Computed values

With DFT-PBEsol, we obtain for Rb2CdF2Br2 (I4/mmm) (remark: doubtful) a hole effective mass (harmonic mean over directions) of 2.082 m_0.
With DFT-PBEsol, we obtain for ordered In0.2Al0.8P (Cm) a hole effective mass (harmonic mean over directions) of 0.361 m_0, a shear modulus (VRH average) of 42.59 GPa, a Hill Young's modulus E_H of 109.0 GPa, a maximum zone-centre phonon frequency ω_max of the modelled cell of 438.6 1/cm, an isotropic Poisson ratio (VRH) of 0.280 and an empirical Vickers hardness estimate of 6.431 GPa.
Calculations on Ag2BiGaSe4 (I-4) with vdW-DF3-opt2 yield a hole effective mass (harmonic mean over directions) of 0.601 m_0.
With rVV10, we obtain for ordered Mg0.5Cd0.25Zn0.25O (R3m) a hole effective mass (harmonic mean over directions) of 1.173 m_0.
Calculations on Sr2ZnO3 (Immm) with EV93 (remark: doubtful) yield a hole effective mass (harmonic mean over directions) of 1.080 m_0.
Calculations on ordered Mg0.25Cd0.25Hg0.25Zn0.25Se (Pm) with DFT-PBEsol yield a hole effective mass (harmonic mean over directions) of 0.177 m_0, a shear modulus (VRH average) of 17.19 GPa, a Hill Young's modulus E_H of 46.56 GPa, an isotropic Poisson ratio (VRH) of 0.354 and a polycrystalline P-wave velocity of 3.659 km/s.
With DFT (r2SCAN), we obtain for SbInF6 (R-3) (remark: doubtful) a hole effective mass (harmonic mean over directions) of 1.630 m_0.
Calculations on CsKPdBr4 (I-4m2) with r2SCAN-L yield a hole effective mass (harmonic mean over directions) of 3.534 m_0.